First-principles data

* SbB5As4O20 (C2, No. 5): r²SCAN+rVV10 magnetic moment 0.00 Bohr magnetons per atom